First-principles data

* beta-silicon nitride (#176), Sb substitutional on N, on N bonded to 3 Si at 1.74 Å on average, magnetization 1 μB per cell at charge -1 and 0 μB per cell at charge -2, not the lowest-energy form at charge -2: HSE06 + one-dimensional multiphonon theory (remark: it has rearranged away from the named sites; one charge is never the lowest (negative U); such values missed their lab check badly, and real capture can be far faster) direct NMP electron capture cross section, 300 K, charge state -1 9.9e-17 cm², direct NMP electron capture cross section, 150 K, charge state -1 1.6e-17 cm², direct NMP electron capture cross section, 450 K, charge state -1 2.1e-16 cm², direct multiphonon electron capture coefficient at 300 K for the defect in charge state -1 1.4e-09 cm³/s, apparent activation energy for thermally activated electron capture, from σn(T) near 300 K, capture at charge -1 0.05 eV
* 4H-silicon carbide, complex formed by a Cl substitutional on C and a C vacancy defect, hexagonal–hexagonal C site pair, spin magnetic moment per defect of 1 μB at charge 0 and 0 μB at charge -1: r²SCAN + one-dimensional multiphonon theory with HSE06 coupling (remark: such values missed their lab check badly, and real capture can be far faster) direct NMP electron capture cross section, 300 K, charge state 0 6e-15 cm²
* monoclinic hafnium oxide, C interstitial, spin-polarized, total moment 0 μB at charge state +2 and 1 μB at charge state +1: DD-r²SCAN + one-dimensional multiphonon theory with HSE06 coupling (remark: the host also self-traps holes; depends on where the coupling is taken; such values missed their lab check badly, and real capture can be far faster) σp(T = 300 K) for direct multiphonon capture of a hole at a defect of charge +1 2.4e-24 cm²
* silicon, complex formed by Pt at a substitutional site and the Na interstitial, spin-polarized, total moment 1 μB at charge state +2 and 0 μB at charge state +1: HSE06 + one-dimensional multiphonon theory (remark: the spin is unsure; the pair isn't bound at some charges; one charge would lose its carrier to a band; the carrier changes its orbital on the way; such values missed their lab check badly, and real capture can be far faster) σp(T = 300 K) for direct multiphonon capture of a hole at a defect of charge +1 6e-17 cm², σp(T = 150 K) for direct multiphonon capture of a hole at a defect of charge +1 8.6e-18 cm², σp(T = 450 K) for direct multiphonon capture of a hole at a defect of charge +1 1.2e-16 cm², hole capture coefficient Cp at 300 K by direct multiphonon capture, initial charge state +1 9.4e-10 cm³/s, Ea(σp) near 300 K, q = +1 before capture 0.05 eV
* IGZO (#10), N substitutional on O, ordered cations, at the O site with nearest neighbours 2 Ga + 2 Zn (d_avg = 2.03 Å), spin moment 1 μB in the 0 charge state and 0 μB in the -1 charge state: HISS + one-dimensional multiphonon theory with HSE06 coupling (remark: such values missed their lab check badly, and real capture can be far faster) direct NMP electron capture cross section, 300 K, charge state 0 2.3e-15 cm²
* gallium nitride, Ga vacancy defect, spin-polarized, total moment 1 μB at charge state -2 and 0 μB at charge state -3: HISS + one-dimensional multiphonon theory with HSE06 coupling (remark: such values missed their lab check badly, and real capture can be far faster) direct NMP electron capture cross section, 300 K, charge state -2 2.4e-21 cm²